Simulation summary

* the reaction AlHCl2* → AlHCl* + Cl* on Mo(110): RPBE//rev-vdW-DF2 (remark: no saddle was found on the path) energy of the proposed path's top above the adsorbed reactant 0.00 eV, energy of the proposed path's top relative to the gas-phase reactant -1.67 eV
* decomposition of adsorbed Al(CH3)2Cl2 to adsorbed Al(CH3)Cl2 and adsorbed CH3 on Al/Co-terminated CoAl(110): r2SCAN+rVV10//rev-vdW-DF2 (remark: the same calculation in rev-vdW-DF2 missed its lab check; a bond is so stretched that an adsorbate may be little more than its pieces; a pose with a barely broken bond is lower; the barrier may be too low, as DFT didn't follow the whole path; no saddle, as the path falls straight to the products; the slab's lower magnetic state isn't used) energy of the proposed path's top above the adsorbed reactant 0.08 eV